r²SCAN+U run on Ag6Cr2O9 (Fm-3m) finished: V/N = 14.2 A^3/atom
r²SCAN+rVV10 run on TaAg₃S₄ (No. 215) finished: V/N = 27.2 A^3/atom